HSE predicts that Co₃Ni₅ [I4̄m2, No. 119] has a net magnetic moment of 1.23 μB/atom.